Simulation summary

Crystal; Symmetry; Theory; Result
Sc4SnSiN; Cmcm; r²SCAN; calculated band gap including spin-orbit coupling 0.00 eV
Na2In2ZrS6; C2/m; r²SCAN; effective mass of electrons 0.63 m₀
Cs3Y(PO4)2; P2_1; r²SCAN shifted to the HSE06 gap; "long-wavelength refractive index 1.63; high-frequency dielectric constant 2.65; n(589 nm) 1.64; long-wavelength birefringence 0.007; birefringence value (Δn) at λ = 589 nm 0.007; V_d 63"
V6Ga2Al; P-1; r²SCAN; "free-carrier plasma frequency 2.93 eV; rms band velocity at the Fermi level 2.46 ×10⁵ m/s; λ × ρ_0 15.4 ×10⁻¹⁶ Ω m²; ω_p,min 2.43 eV; ω_p,max 3.44 eV; resistivity scaling figure of merit ρλ for the best axis 12.5 ×10⁻¹⁶ Ω m²"